{"compound": "Lu2SbAs", "space_group": "R-3m", "method": "GGA-PBEsol", "mean density of states in a window of roughly ±0.4 eV centred on EF [states/eV per atom]": 0.177}
{"compound": "Ba2PtCuBi2 intermetallic", "space_group": "P-6m2", "method": "MGGAC", "mean density of states in a window of roughly ±0.4 eV centred on EF [states/eV per atom]": 0.376}
{"compound": "Zr3In intermetallic", "space_group": "Pm-3n", "method": "GGA-PBEsol", "mean density of states in a window of roughly ±0.4 eV centred on EF [states/eV per atom]": 1.118}
{"compound": "lanthanum vanadium tungsten nitride (La2VWN4)", "space_group": "P4/mmm", "system": "SL with (m, n) = (1, 1)", "method": "WC", "mean density of states in a window of roughly ±0.4 eV centred on EF [states/eV per atom]": 0.358}
{"compound": "LaCa2GeN", "space_group": "P4/mmm", "method": "BLYP", "mean density of states in a window of roughly ±0.4 eV centred on EF [states/eV per atom]": 0.089}
{"compound": "TaWRu4In2 intermetallic", "space_group": "P-3m1", "system": "SL with (m, n) = (3, 3)", "method": "r2SCAN+rVV10", "mean density of states in a window of roughly ±0.4 eV centred on EF [states/eV per atom]": 0.777}
{"compound": "YSn", "space_group": "Cmcm", "method": "r2SCAN-L", "mean density of states in a window of roughly ±0.4 eV centred on EF [states/eV per atom]": 0.555}
{"compound": "PdTeSe", "space_group": "P-3m1", "system": "SL with (m, n) = (4, 4)", "method": "rVV10", "mean density of states in a window of roughly ±0.4 eV centred on EF [states/eV per atom]": 0.487}
{"compound": "TiNiGeSi", "space_group": "Pm", "method": "GGA-PBEsol", "mean density of states in a window of roughly ±0.4 eV centred on EF [states/eV per atom]": 0.574}
{"compound": "Ni3Pd3Sn2 intermetallic", "space_group": "P2_1/m", "system": "SL with (m, n) = (2, 2)", "method": "r²SCAN", "mean density of states in a window of roughly ±0.4 eV centred on EF [states/eV per atom]": 0.657}
{"compound": "hexagonal close-packed Ni", "method": "vdW-DF", "mean density of states in a window of roughly ±0.4 eV centred on EF [states/eV per atom]": 1.648, "DOS spin polarization near EF [%]": -70.08, "largest local magnetic moment (spin contribution) [μB]": 0.613, "expt.": "Ni (fcc, Fm-3m): ordered moment = 0.6 μB (for Ni, 0 K, neutron diffraction)"}
{"compound": "Fe2PtNi3 intermetallic", "space_group": "P4/mmm", "method": "GGA-PBEsol", "mean density of states in a window of roughly ±0.4 eV centred on EF [states/eV per atom]": 1.120, "DOS spin polarization near EF [%]": -37.24, "largest local magnetic moment (spin contribution) [μB]": 2.656}
{"compound": "cesium molybdenum bromide (Cs2MoBr6)", "space_group": "P-3m1", "method": "SCAN", "mean density of states in a window of roughly ±0.4 eV centred on EF [states/eV per atom]": 0.299, "DOS spin polarization near EF [%]": 99.79, "largest local magnetic moment (spin contribution) [μB]": 1.736}
{"compound": "Ta8CuAuGa2", "space_group": "P422", "system": "1 + 1 superlattice", "method": "r²SCAN", "mean density of states in a window of roughly ±0.4 eV centred on EF [states/eV per atom]": 0.605}
{"compound": "Cr4In intermetallic", "space_group": "I4/m", "method": "HSE", "remark": "not the ground state; doubtful", "mean density of states in a window of roughly ±0.4 eV centred on EF [states/eV per atom]": 0.426}
{"compound": "TaFe2Ni2Zn intermetallic", "space_group": "P-4m2", "system": "SL with (m, n) = (2, 2)", "method": "HISS", "mean density of states in a window of roughly ±0.4 eV centred on EF [states/eV per atom]": 0.344, "DOS spin polarization near EF [%]": 14.34, "largest local magnetic moment (spin contribution) [μB]": 2.930}